DFT results

HSE06 run on Al,Ce-codoped polar orthorhombic (Pca2_1) Hf0.5Zr0.5O2 with Al on 12.5% and Ce on 6.25% of the cation sites and compensating vacancies on 3.12% of the O sites, stress-free, one quasi-random Hf13Zr13Al4Ce2O62 cell (remark: not checked against measurements; the polar phase is strongly distorted) finished: mean optical permittivity = 4.43
HSE06 run on tetragonal (P42/nmc) ZrO2 with Al on 12.5% of the cation sites, Ge on 6.25% of the cation sites and compensating vacancies on 3.12% of the O sites, stress-free, one quasi-random Zr26Al4Ge2O62 cell (remark: not checked against measurements; the tetragonal cell is distorted, and is tetragonal only on average) finished: mean optical permittivity = 4.40
r²SCAN+rVV10 run on t-phase ZrO2 (space group P42/nmc) with 6.25 cation% Si, clamped to the polar phase's (001) plane at 0% biaxial strain, in its own lowest orientation, one quasi-random Zr30Si2O64 cell (remark: not checked against measurements; the tetragonal cell is distorted, and is tetragonal only on average) finished: mean optical permittivity = 4.92
LDA run on tetragonal (P42/nmc) HfO2:Nd with Nd at a cation-site fraction of 6.25% and compensating V_O at an O-site fraction of 1.56%, clamped to the polar phase's (111) plane at 0% biaxial strain, in its own lowest orientation, one quasi-random Hf30Nd2O63 cell (remark: not checked against measurements; the tetragonal cell is distorted, and is tetragonal only on average) finished: mean optical permittivity = 5.14